{"formula": "hydroxylated wurtzite ZnO(0001) surface with 5.6 OH per nm² in bridge sites", "case": "surface Zn atom (bonded to 3 O, and to N of the adsorbate; 1.1 Å below the adsorbate-free surface's top heavy atom) beside the adsorbed product of the step O-Sn(NMe2)3* + H2O → O-Sn(NMe2)2(OH)* + HNMe2 (earlier: Sn(NMe2)4 binds at O-H and loses NMe2 as HNMe2), coverage 0.92 per nm²", "xc": "HSE06 ΔSCF on r2SCAN+rVV10 geometries", "remark": "its lab check passed, but had no case like this; the slab has an unscreened polarization field; the slab's own field lowers the top's lines by roughly 0.2 eV against the substrate's; the product may have lower forms", "core-level Zn 2p3/2 binding-energy shift (relative to the substrate's own line) [eV]": 0.32}